Simulation summary

We ran DFT-r2SCAN on Sr3Zn2Al3 (space group Cmcm) and found that its density of states at the Fermi energy is 0.56 per eV per atom.
We ran DFT-r2SCAN on ZrTiZnN (space group Cmcm) and found that its density of states at the Fermi energy is 0.50 per eV per atom.
When Ga<sub>2</sub>La (space group #141) is calculated with DFT-r2SCAN, the density of states at the Fermi energy is 0.57 per eV per atom.
We ran DFT-r2SCAN on La5Si3O (space group P63/mcm) and found that its density of states at the Fermi energy is 0.51 per eV per atom.